DFT results

Formula, System, Theory, Remark, Reaction energy ΔE for taking up the ligand [eV]
"chlorinated monoclinic HfO2(-111), with 9.2 Cl per nm²", "reaction Hf(SCH3)* + Cl* + CH3SH(g) → Hf(SCH3)2* + HCl(g) at a top Hf atom (originally bonded to 4 O and 3 Cl), 1.31 nm² cell", RPBE//r2SCAN+rVV10, not checked against measurements; includes the strain of a crowded layer; may include a rearrangement of the surface, 0.76